First-principles data

Crystal  Symmetry  Method  Result
Na<sub>3</sub>Hg<sub>2</sub>RhO<sub>6</sub>  No. 12  r²SCAN  NN Rh–O separation 1.97 angstrom; NN Na–O separation 2.30 angstrom; NN Hg–O separation 2.32 angstrom
K<sub>3</sub>MgIn<sub>3</sub>Cl<sub>8</sub>  No. 166  r2SCAN+rVV10  NN Mg–Cl separation 2.55 angstrom; NN K–Cl separation 3.05 angstrom; NN In–Cl separation 3.15 angstrom
Sr<sub>2</sub>Ag<sub>2</sub>TeSF<sub>2</sub>  No. 99  r²SCAN  NN Sr–F separation 2.48 angstrom; NN Ag–S separation 2.71 angstrom; NN Ag–Te separation 2.89 angstrom
Sc4MnRu5  P4/mmm  r²SCAN  NN Mn–Ru separation 2.63 angstrom; NN Sc–Ru separation 2.73 angstrom
Sr2CuO2(CO3)  I-42m  r²SCAN  NN C–O separation 1.29 angstrom; NN Cu–O separation 1.93 angstrom; NN Sr–O separation 2.55 angstrom
Y<sub>2</sub>TiPt<sub>4</sub>Si<sub>3</sub>  No. 115  r²SCAN  NN Pt–Si separation 2.36 angstrom; NN Ti–Pt separation 2.52 angstrom; NN Y–Si separation 3.10 angstrom
Tl<sub>3</sub>Hg<sub>2</sub>ZnF<sub>9</sub>  No. 164  r²SCAN  NN Zn–F separation 2.01 angstrom; NN Hg–F separation 2.27 angstrom; NN Tl–F separation 3.00 angstrom
Fr<sub>3</sub>KHg<sub>2</sub>F<sub>9</sub>  No. 164  r²SCAN  NN Hg–F separation 2.19 angstrom; NN K–F separation 2.54 angstrom; NN Fr–F separation 3.23 angstrom
RbH2PO3S  Cm  r²SCAN  NN H–O separation 1.01 angstrom; NN P–O separation 1.53 angstrom; NN P–S separation 1.97 angstrom; NN Rb–O separation 3.01 angstrom
W3PdB3  Cmcm  r²SCAN  nearest-neighbour B–B distance 1.81 angstrom; NN Pd–B separation 2.21 angstrom; NN W–B separation 2.29 angstrom
Zn<sub>3</sub>Ga<sub>3</sub>Al  No. 148  r²SCAN  NN Zn–Ga separation 2.69 angstrom; NN Zn–Al separation 2.78 angstrom
C4H12ClP  P63mc  r2SCAN+rVV10  NN C–H separation 1.09 angstrom; NN C–P separation 1.78 angstrom; NN H–Cl separation 2.70 angstrom
TiWNi<sub>14</sub>  No. 123  r²SCAN  nearest-neighbour Ni–Ni distance 2.47 angstrom; NN Ti–Ni separation 2.50 angstrom; NN W–Ni separation 2.50 angstrom
Ti<sub>6</sub>SnBi<sub>2</sub>  No. 189  r²SCAN  NN Ti–Sn separation 2.65 angstrom; NN Ti–Bi separation 2.79 angstrom
MnV<sub>3</sub>Se<sub>6</sub>  No. 146  r²SCAN  NN V–Se separation 2.51 angstrom; NN Mn–Se separation 2.54 angstrom
Mg<sub>6</sub>ZnFeO<sub>8</sub>  No. 65  r2SCAN+U  NN Zn–O separation 2.09 angstrom; NN Fe–O separation 2.11 angstrom; NN Mg–O separation 2.11 angstrom
BaAg<sub>12</sub>  No. 139  r²SCAN  nearest-neighbour Ag–Ag distance 2.77 angstrom; NN Ba–Ag separation 3.43 angstrom
TiTa2Cr  P4/mmm  r²SCAN  NN Ta–Cr separation 2.67 angstrom; NN Ti–Ta separation 2.86 angstrom
Li<sub>2</sub>ScSbO  No. 123  r²SCAN  NN Li–O separation 2.10 angstrom; NN Sc–O separation 2.12 angstrom; NN Sc–Sb separation 2.96 angstrom
Au<sub>2</sub>Cl<sub>3</sub>  No. 43  r2SCAN+rVV10  NN Au–Cl separation 2.33 angstrom
Na<sub>2</sub>AlRh<sub>2</sub>O<sub>6</sub>  No. 12  r²SCAN  NN Al–O separation 1.91 angstrom; NN Rh–O separation 2.02 angstrom; NN Na–O separation 2.35 angstrom
Y<sub>7</sub>Ni<sub>16</sub>  No. 121  r²SCAN  nearest-neighbour Ni–Ni distance 2.40 angstrom; NN Y–Ni separation 2.75 angstrom
Ni<sub>6</sub>GaAl<sub>2</sub>  No. 164  r²SCAN  NN Ni–Al separation 2.35 angstrom; NN Ni–Ga separation 2.43 angstrom
KInGe<sub>2</sub>Cl<sub>8</sub>  No. 2  r2SCAN+rVV10  NN Ge–Cl separation 2.27 angstrom; NN In–Cl separation 2.42 angstrom; NN K–Cl separation 3.08 angstrom
MgZr3Al  Cmcm  r²SCAN  NN Mg–Al separation 2.82 angstrom; NN Zr–Al separation 2.85 angstrom; nearest-neighbour Zr–Zr distance 2.91 angstrom
Ni5Pt6Zn  Immm  r²SCAN  NN Ni–Pt separation 2.60 angstrom; NN Pt–Zn separation 2.65 angstrom
TlGa3I4  Cmmm  r2SCAN+rVV10  NN Ga–I separation 3.22 angstrom; NN Tl–I separation 3.40 angstrom
La<sub>2</sub>Mg<sub>4</sub>RhAu  No. 38  r²SCAN  NN La–Rh separation 2.61 angstrom; NN Mg–Rh separation 2.77 angstrom; NN Mg–Au separation 2.81 angstrom; NN La–Au separation 3.00 angstrom
Cs2HPO4·2H2O  P21/c  r²SCAN  NN H–O separation 0.98 angstrom; NN P–O separation 1.53 angstrom; NN Cs–O separation 3.02 angstrom
Ni<sub>5</sub>Sn  No. 65  r²SCAN  nearest-neighbour Ni–Ni distance 2.44 angstrom; NN Ni–Sn separation 2.58 angstrom
Co<sub>3</sub>Ni  No. 187  r²SCAN  nearest-neighbour Co–Co distance 2.46 angstrom; nearest-neighbour Ni–Ni distance 2.47 angstrom
Cu<sub>3</sub>ZnW<sub>4</sub>O<sub>16</sub>  No. 1  r2SCAN+U  NN W–O separation 1.77 angstrom; NN Cu–O separation 1.95 angstrom; NN Zn–O separation 2.00 angstrom